Computed values

We ran DFT-PBEsol on the (100) surface of Ni4ZnAl (C2/m) (7.6 Å film) and found that its γ_surf is 2.32 J/m2.